Computed values

Task: estimate the r²SCAN+rVV10 result for ZrO₂–La₂O₃–Al₂O₃–SiO₂ glass (51.4 mol% ZrO₂, 21.5 mol% La₂O₃, 17.4 mol% Al₂O₃, 9.7 mol% SiO₂) (remark: a learned potential made the glass; this method failed its lab check; its conductivities tend to be low).
Answer: Allen-Feldman thermal conductivity (100 K) 0.416 W/(m K), Allen-Feldman thermal conductivity (150 K) 0.581 W/(m K), Allen-Feldman thermal conductivity (200 K) 0.700 W/(m K), Allen-Feldman thermal conductivity (250 K) 0.783 W/(m K), Allen-Feldman thermal conductivity (400 K) 0.913 W/(m K) and Allen-Feldman thermal conductivity (500 K) 0.953 W/(m K)